{"compound": "Hg2RhV2S6", "space_group": "C2/m", "method": "r2SCAN+rVV10", "magnetic moment [μB per atom]": 0.15}
{"compound": "LaCo2B2N", "space_group": "I4/mmm", "method": "DFT (r2SCAN)", "reflectivity at 450 nm [%]": 51, "reflectivity at 550 nm [%]": 51, "reflectivity at 633 nm [%]": 53, "reflectivity at 650 nm [%]": 54}
{"compound": "Hg(PF6)Br", "space_group": "P1", "method": "r2SCAN+rVV10", "electron density-of-states effective mass [mₑ]": 0.69, "300 K effective density of conduction-band states NC [cm^-3]": 1.4e+19, "hole effective mass [mₑ]": 6.4, "mdh* [mₑ]": 11, "effective density of states in the valence band at 300 K [cm^-3]": 9.2e+20, "E(VB) − E(VB−1) [eV]": 0.45}
{"compound": "Na2Cu2Te3", "space_group": "C2/m", "method": "r2SCAN+rVV10", "average volume of sodium atoms by Bader partitioning [Å³]": 10.0, "average volume of copper atoms by Bader partitioning [Å³]": 15.0, "average volume of tellurium atoms by Bader partitioning [Å³]": 41.4}